Simulation summary

monoclinic zirconium(IV) oxide (P2$_{1}$/c), point defect Ru$_\text{Zr}$, charge -3, spin 1/2, about C1 symmetry, nucleus: Ru with 4 O at 1.98 to 2.13 Å and 2 Zr at 2.68 to 2.79 Å, part of the defect and with the most spin by HSE06 (remark: transition-metal guests' couplings missed their lab check; this charge is never the stable one; the orbital term is left out, and may be large) → principal ¹⁰¹Ru hyperfine value (smallest in size) -1.44 MHz, principal ¹⁰¹Ru hyperfine value (middle in size) 20.9 MHz, principal ¹⁰¹Ru hyperfine value (largest in size) 109 MHz, core-polarization part of the isotropic ¹⁰¹Ru hyperfine coupling 21.7 MHz